Calculated properties

According to PBEsol ΔSCF on r²SCAN+rVV10 geometries, a Cl atom (in Cl3Ti; bonded to Ti; one of 3 alike) of the adsorbed product of the step Si-H* + TiCl4 → Si-TiCl3* + HCl on H/Si0.5Ge0.5(100)-(2×1) with two H per dimer, one on each atom (coverage = 0.82/nm2) (remark: not checked against measurements; one random arrangement of the alloy; the product may have lower forms; less sure, as electrons probably drifted into a level that the hole pulls down) has a core-level Cl 2p3/2 binding-energy shift (relative to Cl bonded to Ti in gaseous TiCl4) of -2.25 eV. At the r²SCAN ΔSCF on r²SCAN+rVV10 geometries level, a Cl atom (bonded to Si, and to Al of the surface) of intact adsorbed SiHCl3 on clean AlN(10-10) (coverage = 1.08/nm2) (remark: not checked against measurements; partly dissociated, with a bond stretched by over 18%; at best metastable, as a reacted form is lower) shows a core-level Cl 2p3/2 binding-energy shift (relative to Cl bonded to Si in gaseous SiHCl3) of -2.35 eV, an initial-state part of the Cl 2p3/2 shift (relative to Cl bonded to Si in gaseous SiHCl3) of -0.70 eV and a final-state (screening) part of the Cl 2p3/2 shift (relative to Cl bonded to Si in gaseous SiHCl3) of -1.65 eV. According to PBEsol ΔSCF on r²SCAN+rVV10 geometries, a Cl atom (bonded to Nb; Cl-Nb 2.33 Å; one of 4 alike) of intact adsorbed NbCl5 on Si(100)-(2×1), with one OH and one H on each dimer, and every OH on the same side of the row (coverage 0.85 per nm²) (remark: not checked against measurements; the surface is metastable, as it has a lower form; less sure, as electrons probably drifted into a level that the hole pulls down) has a core-level Cl 2p3/2 binding-energy shift (relative to Cl bonded to Nb in gaseous NbCl5, a mean over 5 such atoms) of -2.57 eV. At the r²SCAN ΔSCF on r²SCAN+rVV10 geometries level, a Cl atom (bonded to Al, and to Ge of the surface) of intact adsorbed AlCl3 on bare Ge(100), with buckled dimers (p(2×2)) (coverage 0.78 per nm²) (remark: not checked against measurements) shows a core-level Cl 2p3/2 binding-energy shift (relative to Cl bonded to Al in gaseous AlCl3) of -2.43 eV, an initial-state part of the Cl 2p3/2 shift (relative to Cl bonded to Al in gaseous AlCl3) of 0.13 eV and a final-state (screening) part of the Cl 2p3/2 shift (relative to Cl bonded to Al in gaseous AlCl3) of -2.56 eV.